{"formula": "Ga3InP3Sb", "sg": "Pm", "xc": "DFT (r2SCAN)", "Debye characteristic temperature from elastic data [K]": 342.6}
{"formula": "AgNiSr3", "sg": "C2/m", "xc": "DFT (PBEsol)", "Debye characteristic temperature from elastic data [K]": 161.2}
{"formula": "Bi2PtNi", "sg": "P-3m1", "xc": "vdW-DF-C09", "Debye characteristic temperature from elastic data [K]": 194.5}
{"formula": "Ca2ZnNSb", "sg": "P21/m", "xc": "MACE-MPA-0 (machine-learned potential)", "Debye characteristic temperature from elastic data [K]": 286.5}
{"formula": "CaCrMoO6", "sg": "Cm", "xc": "PET-OMat-S (machine-learned potential)", "Debye characteristic temperature from elastic data [K]": 335.6}
{"formula": "ZnPd2V", "sg": "P4/mmm", "xc": "DFT (PBEsol)", "Debye characteristic temperature from elastic data [K]": 409.9}
{"formula": "PdKCsH6", "sg": "F-43m", "xc": "WC", "Debye characteristic temperature from elastic data [K]": 172.1}
{"formula": "MoGeO2", "sg": "R-3m", "xc": "DFT (PBEsol)", "Debye characteristic temperature from elastic data [K]": 498.5}
{"formula": "Cu3Fr3Sb2", "sg": "R-3m", "xc": "DFT (PBEsol)", "Debye characteristic temperature from elastic data [K]": 95.17}
{"formula": "Bi8S9O3", "sg": "P1", "xc": "MACE-MPA-0 (machine-learned potential)", "Debye characteristic temperature from elastic data [K]": 104.0}
{"formula": "W9NbTa2", "sg": "Immm", "xc": "PET-MAD-S 1.6 (machine-learned potential)", "Debye characteristic temperature from elastic data [K]": 317.9}
{"formula": "Ta3V2Mo3", "sg": "Immm", "xc": "DFT (PBEsol)", "Debye characteristic temperature from elastic data [K]": 354.2}
{"formula": "Al3NiFe4", "sg": "Cmmm", "xc": "DFT (LDA)", "remark": "doubtful", "Debye characteristic temperature from elastic data [K]": 635.4}
{"formula": "Ni3Pt6WMo2", "sg": "Cmmm", "xc": "EAM (force field)", "Debye characteristic temperature from elastic data [K]": 214.3}
{"formula": "LuNaPo2", "sg": "R-3m", "xc": "DFT (PBEsol)", "Debye characteristic temperature from elastic data [K]": 157.1}
{"formula": "Pb4SSe2Te", "sg": "C2/m", "xc": "DFT (PBEsol)", "Debye characteristic temperature from elastic data [K]": 201.2}
{"formula": "WMo3", "sg": "Fm-3m", "xc": "SG4", "Debye characteristic temperature from elastic data [K]": 434.9}
{"formula": "Al7Mg2Ca3", "sg": "C2/m", "xc": "DFT (PBEsol)", "Debye characteristic temperature from elastic data [K]": 471.2}
{"formula": "V2AgO6", "sg": "P-1", "xc": "DFT (PBEsol)", "Debye characteristic temperature from elastic data [K]": 339.0}
{"formula": "Sn5MnV2Si", "sg": "C2", "xc": "PET-OMat-S (machine-learned potential)", "remark": "doubtful: it relaxed to a cell whose proportions differ from the given one's by over 8%", "Debye characteristic temperature from elastic data [K]": 198.6}
{"formula": "zinc tantalate", "sg": "C2", "xc": "PET-OMat-S (machine-learned potential)", "Debye characteristic temperature from elastic data [K]": 367.8}
{"formula": "Al3Ag3Cu", "sg": "R3", "xc": "EAM (force field)", "Debye characteristic temperature from elastic data [K]": 304.2}
{"formula": "Ni4Co2PdPt5", "sg": "Imm2", "xc": "EAM (force field)", "Debye characteristic temperature from elastic data [K]": 280.3}
{"formula": "WNbHf2C4", "sg": "C2/m", "xc": "DFT (PBEsol)", "Debye characteristic temperature from elastic data [K]": 606.9}